Simulation summary

transition-state theory on rev-vdW-DF2//r2SCAN+rVV10 gives tricarbonyl(trimethylenemethane)ruthenium adsorbed on a full inhibitor layer of aniline (bound by aniline + OH* → C6H6N* + H2O; 3.3 per nm²), less one molecule per cell, on OH-terminated hexagonal La$_2$O$_3$(0001) at a coverage of 10.0 OH nm⁻² (1.20 nm² periodic slab model) (remark: not checked against measurements; the slab has a lower form; the surface has many forms, and lower ones may exist; with estimated vibrations) a k$_B$ T² d ln k$_{des}$/dT for molecular desorption at 250 °C of 0.52 eV, a common logarithm of k$_{des}$ in s⁻¹ for the molecularly adsorbed species leaving intact at 150 °C of 11.3 and a common logarithm of k$_{des}$ in s⁻¹ for the molecularly adsorbed species leaving intact at 250 °C of 12.5.